Computed values

Q: What does r²SCAN+rVV10//rev-vdW-DF2 give for the dissociation of adsorbed HCOOH into adsorbed HCOO and H on Mo(110) with 2.3 preadsorbed Cp ligands per nm² (surface cell area 1.75 nm²) (remark: the same calculation in rev-vdW-DF2 missed its lab check on clean surfaces' barriers; any barrier to entering the layer is left out)?
A: The transition-state energy referenced to the vapor-phase reactant is -1.43 eV.

Q: What does r²SCAN+rVV10//rev-vdW-DF2 give for H2O* dissociation into OH* and H* on the Si-terminated (112) surface of tetragonal MoSi2 with 12.1 preadsorbed O atoms per nm² (surface cell area 1.24 nm²) (remark: the same calculation in rev-vdW-DF2 missed its lab check on clean surfaces' barriers; the layer has a lower arrangement that the search missed; the surface itself rearranges; may include a further rebuilding of the surface; any barrier to entering the layer is left out)?
A: The transition-state energy referenced to the vapor-phase reactant is -0.79 eV.

Q: What does RPBE//rev-vdW-DF2 give for CH3CH2OH(a) → CH2CH2OH(a) + H(a) on the Rh(111) surface with a preadsorbed chlorine density of 6.0 atoms/nm² (surface cell area 1.01 nm²) (remark: any barrier to entering the layer is left out)?
A: The transition-state energy referenced to the vapor-phase reactant is 1.29 eV.

Task: estimate the rev-vdW-DF2 result for the reaction RuCp2* → Ru(cyclo[CCHCHCHCH])(Cp)* + H* on Ru(0001) precovered with 7.5 H per nm² (surface cell area 1.59 nm²) (remark: this method missed its lab check on clean surfaces' barriers; any barrier to entering the layer is left out).
Answer: transition-state energy referenced to the vapor-phase reactant -0.85 eV

Task: estimate the RPBE//rev-vdW-DF2 result for the reaction N2H4* → NH2NH* + H* on Ir(111) precovered with 7.8 NH per nm² (1.03 nm² cell) (remark: any barrier to entering the layer is left out).
Answer: transition-state energy referenced to the vapor-phase reactant 1.18 eV

Task: estimate the RPBE//rev-vdW-DF2 result for bond scission in adsorbed SiH3OC(CH3)(CHC(CH3)(O)) yielding the adsorbates SiH2OC(CH3)(CHC(CH3)(O)) and H on the Si-terminated (011) facet of PtSi (cell edges b < a < c).
Answer: transition-state energy referenced to the vapor-phase reactant -0.65 eV